DFT results

Q: What does rev-vdW-DF2 give for H_ad on the Si-terminated Mo3Si(110) slab already carrying 17.7 F adatoms per nm² (1.35 nm² cell) (remark: the surface itself rearranges)?
A: The nearest surface Mo distance from adsorbate H is 1.82 angstrom.